DFT results

compound  case  method  remark  log10(k_des/s⁻¹) at 200 °C  log10(k_des/s⁻¹) at 300 °C  log10(k_des/s⁻¹) at 400 °C
MoO2I2 adsorbed on Mo(321)  -  detailed balance with unit sticking on optB88-vdW//rev-vdW-DF2  the same calculation in rev-vdW-DF2 missed its lab check on binding energies  -54.6  -41.9  -33.0
MoOBr₃* on tetragonal MoSi₂(110) (Mo/Si termination)  -  detailed balance with unit sticking on RPBE//rev-vdW-DF2  the same calculation in rev-vdW-DF2 missed its lab check on binding energies  -11.6  -6.2  -2.5
EtCpH(ads) on Ru(0001)  EtCpH: 1-ethylcyclopentadiene  detailed balance with unit sticking on r2SCAN+rVV10//rev-vdW-DF2  the same calculation in rev-vdW-DF2 missed its lab check on binding energies  -11.8  -6.5  -2.8
IrCp(CO)2 adsorbed on Ir(211)  -  detailed balance with unit sticking on RPBE//rev-vdW-DF2  the same calculation in rev-vdW-DF2 missed its lab check on binding energies; a pose with a barely broken bond is lower; some starts fell apart, so it may be short-lived  -8.9  -4.1  -0.7